DFT results

Formula, Symmetry, System, Functional, Remark, Result
Ca3 O4 Sr1, Pm3̄m, "Na replacing Sr, site fraction 1/4", PBEsol, -, total magnetic moment per cell 1 μ_B; maximum site-projected spin moment 0.107 μ_B
NaCrSe2, P-3m1, "neutral Se interstitial, 36-atom cell", PBEsol, -, total magnetic moment per cell 27 μ_B; maximum site-projected spin moment 2.913 μ_B
inverse spinel Mg₂TiO₄, Imma, "P replacing O (next to 3 Mg and 1 Ti), site fraction 1/16", PBEsol+U, -, total magnetic moment per cell 0.999 μ_B; maximum site-projected spin moment 0.317 μ_B
Fe2 Ga1 Si1, P4/mmm, "Co replacing Fe, site fraction 1/16", PBEsol, doubtful, total magnetic moment per cell 0.002 μ_B